First-principles data

Compound & Symmetry & System & Functional & Remark & Result \\
\hline
ZnO(0001) (wurtzite, hydroxylated, 5.6 bridging OH/nm²) & - & surface Zn atom (bonded to 3 O, and to Cl of the adsorbate; 1.4 Å below the adsorbate-free surface's top heavy atom; one of 3 alike) beside reacted BCl3 (split into BCl (on O) and 2 × Cl (on Zn)), coverage 0.92 per nm² & r2SCAN ΔSCF on r2SCAN+rVV10 geometries & its lab check passed, but had no case like this; the slab has an unscreened polarization field; the slab's own field lowers the top's lines by roughly 0.2 eV against the substrate's; its calibration, in a metal, may not carry over; other products may be lower & E$_{B}$(Zn 2p3/2) (adsorbate-free surface E$_{vac}$ = 0, calibrated to one experimental line) 1024.52 eV \\
hydroxylated m-HfO$_{2}$($\bar{1}$11) with terminal and bridging OH coverages of 2.3 and 2.3 nm⁻² & - & Si atom (in C2H7OSi; bonded to O and 2 C, and to O of the surface) of the adsorbed product of the step O-SiMe2(NMe2)* + H2O → O-SiMe2(OH)* + HNMe2 (earlier: SiMe2(NMe2)2 binds at O-H and loses NMe2 as HNMe2), coverage 0.76 per nm² & PBEsol ΔSCF on r2SCAN+rVV10 geometries & its lab check passed, but had no case like this; the product may have lower forms & E$_{B}$(Si 2p3/2) (adsorbate-free surface E$_{vac}$ = 0, calibrated to one experimental line) 106.49 eV \\
CH$_{2}$OH adspecies on the Si termination of NiSi$_{2}$(111) & - & - & rev-vdW-DF2 & - & q$_{ads}$ (Bader) -0.58 e; adsorption-induced work function change at a coverage of one adsorbate per 1.15 nm² 0.10 eV; highest adsorbate normal-mode frequency (harmonic approximation) 3524 cm-1 \\
cubic Y2O3 & Ia-3 & Gd on Y's site, on the 24d site with 6 O neighbours at a mean 2.28 Å, in the growth that favours it most, with chemical potentials relative to the elements of -7.73 eV for Gd and -8.04 eV for Y & r2SCAN with HSE06 band edges & the guest's 4f shell is frozen; not checked against measurements & charge-state 0 formation energy (E$_{F}$ at the VB maximum) 0.02 eV; defect formation energy with E$_{F}$ halfway between the VBM and CBM 0.02 eV \\
the reaction CHCCH* → CHC* + CH* on Si-terminated IrSi(011) (axes b < a < c) & - & - & r2SCAN+rVV10//rev-vdW-DF2 & the same calculation in rev-vdW-DF2 missed its lab check & E$_{a}$ from the adsorbed reactant 1.92 eV \\
monoclinic ZrO$_{2}$, space group P21/c, with Y on 6.25% and Nb on 6.25% of cation sites & - & stress-free, one quasi-random Zr28Y2Nb2O64 cell & r2SCAN+rVV10 & - & average effective coordination number of Y 6.8; mean bond distance of Y to its bonded neighbours 2.253 angstrom; average effective coordination number of Zr 6.7; mean bond distance of Zr to its bonded neighbours 2.142 angstrom; average effective coordination number of Nb 6.4; mean bond distance of Nb to its bonded neighbours 2.045 angstrom \\
the reaction COH* → OH* + C* on Rh(111) & - & - & r2SCAN+rVV10//rev-vdW-DF2 & not checked against measurements; the slab's lower magnetic state isn't used & Δ$_{r}$E for separately adsorbed species 0.31 eV \\
monoclinic ZrO$_{2}$ & - & Ca-for-Zr substitution (Ca$_{Zr}$), net spin 1 μB at charge -1 and 0 μB at charge -2 & HISS & one charge is never the lowest (negative U); from an extrapolated curve; such barriers missed their lab check, and real ones can be far lower & electron capture barrier from Marcus theory (initial charge state -1) 1.74 eV \\